Simulation summary

r²SCAN gives a (100) slab of Pd8CuIn2 (~13 Å thick, indexed on the ordered crystal's axes, outermost In replaced by Sn) an E_vac − EF of 4.56 eV.
r²SCAN predicts that a selenium-for-tellurium substitution (Se_Te) in a sheet of GeTe (with 25% selenium) (remark: doubtful) has an ionization potential of 5.70 eV.
PBEsol gives hexagonal CaRh6As4 [P-6m2] a density of states N(E) averaged over approximately EF ± 0.4 eV of 0.465 states/eV per atom.
r²SCAN gives a lithium-for-nickel substitution (Li_Ni) in L12 PtNi3 (1 out of 24) a density of states N(E) averaged over approximately EF ± 0.4 eV of 1.077 states/eV per atom, a spin polarization near EF of -70.51 %, a M_tot per cell of 21.82 μB and a largest local spin magnetic moment μ_spin of 0.978 μB.
BEEF-vdW gives a neutral native selenium interstitial (Se_i) in triclinic Y6GeP2Se3 [P-1] (supercell of 36 atoms) a density of states N(E) averaged over approximately EF ± 0.4 eV of 0.302 states/eV per atom.
PBEsol predicts that the (001) surface of BiGaSe3 [P21/m] (20.0 Å film) has an ionization potential of 4.37 eV.
r²SCAN predicts that orthorhombic Ti3MoAl2 [Cmmm] has an E_f of -0.41 eV/atom.
HSE06 predicts that a silver-for-manganese substitution (Ag_Mn) (next to 4 Al and 4 Mn) in cubic Mn2CoAl [F-43m] (with 12.5% silver) (remark: doubtful: the moment doesn't fit the electron count, so bands are partly filled on this k-mesh) has a theoretical energy gap between occupied and unoccupied states of 0.000 eV, a M_tot per cell of 31.04 μB and a largest local spin magnetic moment μ_spin of 3.856 μB.
LDA predicts that a tungsten-for-tantalum substitution (W_Ta) in rhombohedral TaNbCo3Cu [R3m] (1 out of 4) has a density of states N(E) averaged over approximately EF ± 0.4 eV of 1.358 states/eV per atom.
r²SCAN gives a chlorine-for-tellurium substitution (Cl_Te) (site 2 of 2) in trigonal Sn2AsTe [P-3m1] (1 out of 9) a density of states N(E) averaged over approximately EF ± 0.4 eV of 0.397 states/eV per atom.
HSE06 predicts that a neutral Zn-on-Sc antisite in CaSc2Zn9 [C2/m] (36-atom cell) has a density of states N(E) averaged over approximately EF ± 0.4 eV of 0.358 states/eV per atom.
r²SCAN gives the (110) surface of tetragonal Y3Te2Se [I4/mmm] (film thickness 11.8 Å) a mean nearest-neighbour (NN) spacing of 2.910 angstrom, a distance between the top and bottom atomic planes of the slab of 9.893 angstrom and a shortest interatomic distance d_min of 2.816 angstrom.
vdW-DF2 predicts that the (110) surface of tetragonal HfTiMnRh [P4mm] (film thickness 10.9 Å) (remark: doubtful: it includes the strain energy of another functional's geometry) has a surface energy σ of 1.91 J m⁻².
r²SCAN gives the (11-20) surface of hexagonal LaNiGe [P63/mmc] (film thickness 8.2 Å) a mean nearest-neighbour (NN) spacing of 2.558 angstrom, a distance between the top and bottom atomic planes of the slab of 6.387 angstrom and a shortest interatomic distance d_min of 2.328 angstrom.
PBEsol gives Ge substituting for In (site 1 of 2) in TaPt12In3 [P4/mmm] (1 in 6) a density of states N(E) averaged over approximately EF ± 0.4 eV of 0.441 states/eV per atom.
r²SCAN predicts that a niobium-for-chromium substitution (Nb_Cr) in cubic CrIr3 [Pm-3m] (1 out of 8) has an a of 3.819 angstrom, a mean dopant–neighbour distance over the 12 closest atoms of 2.730 angstrom and a per-atom volume change ΔV/V0 of 1.044 %.